Computed values

Crystal, Space group, System, Functional, Remark, Result
AlAs, -, potassium interstitial defect (Kᵢ), DD-RSH-CAM + a hydrogenic model with r2SCAN's band mass, a lower state may be missing; this method missed its lab check, transition level above valence band (+1/0) 2.19 eV; transition level below conduction band (+1/0) 0.04 eV
Ga-doped polar orthorhombic ZrO₂ (Pca2₁) with Ga on 12.5% of cation sites and charge-compensating vacancies on 3.12% of O sites, -, "(111) film at +2% biaxial strain, one quasi-random Zr28Ga4O62 cell, single domain, axis 1 the long one and 3 along the polarization as counted from fluorite", DFT-PBEsol, not checked against measurements; the polar phase is strongly distorted, piezoelectric constant e33 -0.87 C/m²; piezoelectric constant e31 -0.94 C/m²; piezoelectric constant e32 -0.96 C/m²; piezoelectric constant e15 -0.11 C/m²; piezoelectric constant e24 0.91 C/m²
"Si-O bond breaking by acid hydrolysis (H₃O⁺, aqueous) in the Si(OH)₂F-OSiH₃ cluster model of SiO₂", -, "3 further explicit waters, etchant at 1 mol/L, associative path", r2SCAN-D4/SMD//B3LYP-D4, "this method missed its lab check; probably too high, as the hydronium must stay beside the bond", "Gibbs energy of the reactant complex relative to the separated reactants (25 °C) 26.2 kJ/mol; Gibbs energy of the first intermediate relative to the separated reactants (adduct, 25 °C) 57.4 kJ/mol; Gibbs energy of the second transition state relative to the separated reactants (2 H transfers, 25 °C) 74.8 kJ/mol; Gibbs energy of the second intermediate relative to the separated reactants (adduct, 25 °C) 73.0 kJ/mol; Gibbs energy of the third transition state relative to the separated reactants (Si-O breaks, 25 °C) 77.1 kJ/mol; Gibbs energy of the product complex relative to the separated reactants (25 °C) 49.6 kJ/mol"
the second transition state in the aqueous cleavage of the V-O bond of VO(OH)2-OVO(OH)2 (a cluster model of V2O5) by HF with H3O⁺, -, "3 further explicit waters, etchant at 1 mol/L, its parts already together, a path on which the metal first binds the new group; at this point: H transfer", B3LYP-D4/C-PCM, -, V-O distance (bond to the leaving group) 2.031 Å; magnitude of the imaginary frequency 640 cm-1
prereaction complex for the ligand exchange MoOCl₃(g) + SiH₂I₂(g) → MoOCl₂I(g) + SiH₂ClI(g), -, doublet, ωB97X-D3(BJ), -, entropy at 298 K and 1 bar relative to the separated reactants -179.3 J/(mol K); total Hirshfeld charge on the first reactant's atoms -0.24 e; net spin population on the first reactant's atoms 0.99
amorphous In-Ga-Zn-O (In:Ga:Zn = 1:1:2), -, "In atom (neighbours O at 2.05, 2.11, 2.15 and 2.17 Å; nearest metal Ga at 3.38 Å; 2.2 Å from the defect) at an O vacancy (charge +1; the missing O was bonded to 2 In and 1 Ga; nearest metals Ga at 1.8 Å, In at 2.2 Å, In at 2.2 Å, Ga at 3.3 Å and Ga at 3.5 Å)", LAK on r2SCAN geometries, a learned potential made the glass; it may ionize in a larger cell; this form is never the stable one in HSE06, net s spin on the atom (in its PAW sphere) 0.012 electrons; net p spin on the atom (in its PAW sphere) -0.001 electrons; net d spin on the atom (in its PAW sphere) 0.001 electrons
amorphous In-Ga-Zn-O (In:Ga:Zn = 1:1:4), -, "O atom (bonded to 1 In, 1 Ga and 2 Zn; 3.47 Å from the defect) at interstitial H (charge -1; as a hydroxyl; nearest metals Zn at 2.2 Å, Zn at 2.7 Å, In at 2.7 Å, Zn at 2.7 Å and Zn at 2.8 Å)", HSE06 on r2SCAN geometries, "such values missed their lab check; a learned potential made the glass; it may ionize in a larger cell; metals trap two of the electrons, and in HSE06 such forms are almost never as stable as charge +1", quadrupole coupling C_Q of ¹⁷O 2.36 MHz
free-standing (101) slab of tetragonal (P42/nmc) Hf₀.₅Zr₀.₅O₂ with 6 cation layers, -, "indexed on a 3.6 × 3.6 × 5.2 Å cell, Hf and Zr in alternate planes, bare, doped with 2 Gd for Hf and 1 O vacancy per 45 Å² cell, dopants in the second cation layer", one-shot HSE06 on r2SCAN+rVV10 orbitals and geometries, the same calculation in r2SCAN+rVV10 missed its lab check; the doped film is only metastable with the dopants in the middle, segregation energy from the film's middle (negative if favorable) -0.519 eV per Gd
H-terminated Si(100)-(2×1) (initially one H per dimer atom) with 6.8 H atoms per nm² replaced by Cl, -, "recoil ejection of SiCl from the surface, kick along the outward normal to the group SiCl as a whole, which has 3 Si-Si bonds to the surface and whose Si lies 1.94 Å below the highest atom, 1.18 nm² cell at 0 K, one trajectory after a recoil of 9.526 eV", r2SCAN molecular dynamics, -, gain in potential energy (at 9.72 fs) 0.94 eV; gain in potential energy (at 20.19 fs) 2.76 eV; gain in potential energy (at 33.85 fs) 4.79 eV; gain in potential energy (at 50.62 fs) 6.02 eV; gain in potential energy (at 69.29 fs) 6.54 eV; gain in potential energy (at 91.66 fs) 6.56 eV
the reaction Co(tmeda)Cl2* + Al(CH3)3* → Co(tmeda)Cl* + Al(CH3)3Cl* on Al/Co-terminated CoAl(110), -, tmeda: tetramethylethylenediamine, harmonic transition-state theory on rev-vdW-DF2, "this method missed its lab check on barriers; the program warned about an electronic state; only an estimate, as no saddle converged; further bonds break past the saddle", "log10 of the forward rate constant in s⁻¹ (200 °C, per site at unit coverages) -5.0; log10 of the forward rate constant in s⁻¹ (300 °C, per site at unit coverages) -2.0; log10 of the forward rate constant in s⁻¹ (400 °C, per site at unit coverages) 0.1; log10 of the backward rate constant in s⁻¹ (300 °C, per site at unit coverages) -5.7"
clean (110) surface of tungsten, -, "trichloro(cyclopentadienyl)hafnium adsorbed on a full inhibitor layer of acetic acid (bound by AcOH → C2H3O2* + ½ H2; 7.4 per nm²), 1.48 nm² cell", rev-vdW-DF2//r2SCAN+rVV10, not checked against measurements, molecular adsorption energy (negative if bound) -0.51 eV
CH₂CCH₂* on Mo(111), -, -, RPBE//rev-vdW-DF2, the same calculation in rev-vdW-DF2 missed its lab check on binding energies, harmonic free energy of adsorption at 10 Pa (200 °C) -0.43 eV; harmonic free energy of adsorption at 10 Pa (300 °C) -0.17 eV; harmonic free energy of adsorption at 10 Pa (400 °C) 0.10 eV
non-crystalline Ga-Zn oxide of metal composition Ga:Zn = 1:5, -, "Zn atom (bonded to 4 O; 2.57 Å from the defect) at interstitial H (charge -1; as a hydroxyl; nearest metals Zn at 2.5 Å, Zn at 2.6 Å, Zn at 2.7 Å, Zn at 3.0 Å and Zn at 3.0 Å)", DFT-r2SCAN, "such values missed their lab check; a learned potential made the glass; it may ionize in a larger cell; metals trap two of the electrons, and in HSE06 such forms are almost never as stable as charge +1", quadrupole coupling C_Q of ⁶⁷Zn 22.0 MHz; field-gradient asymmetry η 0.17
an O vacancy near the interface of amorphous Hf0.5Zr0.5O2 on amorphous SiO2, -, "5.6 Å into the amorphous Hf0.5Zr0.5O2 from interface 1, at a site bonded to 3 Zr", DFT-r2SCAN, one site in one model; not converged with the cell's size; a lower structure may be missing; the same calculation in HSE06 missed its lab check, effective correlation energy U (charge +1) 0.31 eV
zinc-blende BP, F-43m, O on P's site, r2SCAN with HSE06 band edges, a lower state may be missing; a charge may not be stable; this method missed its lab check, transition level above valence band (0/-1) 1.87 eV; transition level below conduction band (0/-1) 0.09 eV
F-terminated α-cristobalite SiO₂(101) (4.9 F/nm²), -, "intact adsorbed AlCl3, coverage 0.61 per nm²", r2SCAN on r2SCAN+rVV10 geometries, -, shift of the vacuum level by the adsorbate (relative to the adsorbate-free surface) 0.46 eV
"OH-terminated disordered RuO₂ layer on Ru(0001) at 3.8 OH/nm², modelling native ruthenium oxide", -, "reaction O-[C3H9Si]* + Hf(NMe2)4 → O-Hf(NMe2)3* + [C3H9Si]NMe2 (Hf(NMe2)4 = tetrakis(dimethylamido)hafnium) at a full inhibitor layer of (dimethylamino)trimethylsilane (bound by SiMe3(NMe2) + H* → SiC3H9* + C2H7N; 2.5 per nm²), less one molecule per cell,, 1.57 nm² cell", rev-vdW-DF2//r2SCAN+rVV10, "not checked against measurements; from a constrained structure, not a true saddle; its electronic state is in doubt; one patch of a glass that a learned potential made; other bonds change too; the top may be a constrained point on the way into the layer", transition-state energy (relative to the separated reactants) 1.59 eV
Mo((CH3)3CN)(NH2) adsorbed on Mo/N-terminated β-Mo2N(001), -, -, rev-vdW-DF2, this method missed its lab check; the program warned about an electronic state, "formation energy (against Mo(s), CH4(g), NH3(g) and H2(g)) 0.86 eV"
gaseous AlMeCl2⁺, -, "doublet, cation of: dichloro(methyl)aluminium", ωB97X-D3(BJ), -, zero-point energy 0.997 eV; lowest harmonic wavenumber 22 cm-1; highest harmonic wavenumber 3250 cm-1
amorphous In-Ga-Zn-O (In:Ga:Zn = 2:1:1), -, "Zn atom (bonded to 6 O at 1.95 to 2.44 Å), defect-free, quenched sample 2", LAK on r2SCAN geometries, such values missed their lab check; a learned potential made the glass, quadrupole coupling C_Q of ⁶⁷Zn -27.8 MHz
ZrSi₂, Cmcm, native zirconium interstitial (Zrᵢ), RPBE + defect scattering theory, not checked against measurements; a host atom left its site as it relaxed, residual resistivity in the dilute limit (averaged over directions) 62.5 μΩ cm per at.%
an O vacancy near the interface of amorphous SiO2 on amorphous InGaZnO4, -, 5.6 Å into the amorphous SiO2 from interface 1, DFT-r2SCAN, one site in one model; one charge is only metastable; the same calculation in HSE06 missed its lab check, transition level above valence band of amorphous InGaZnO4 (+2/+1) 2.42 eV; transition level above valence band of amorphous InGaZnO4 (+1/0) 2.85 eV
the gas-phase dissociative electron attachment e⁻ + Zr(SH)2 → Zr(SH)⁻ (rearranged) + SH, -, -, ωB97M-V//ωB97X-D3(BJ), not checked against measurements; a ground state's spin is unsure; spin-contaminated, thermochemical threshold energy at 0 K 1.43 eV
In₂O₃ in the amorphous phase, -, "O atom (neighbours In at 2.04 Å (which has 4 O), In at 2.08 Å (6 O), In at 2.15 Å (5 O); 2.31 Å from the defect) at an O vacancy (charge 0; the missing O was bonded to 4 In; nearest metals In at 1.8 Å, In at 2.0 Å, In at 2.6 Å, In at 3.0 Å and In at 3.7 Å)", LAK ΔSCF on r2SCAN geometries, not checked against measurements; a learned potential made the glass; it may ionize in a larger cell, core-level O 1s binding-energy shift (relative to its element's mean in the defect-free film) 0.29 eV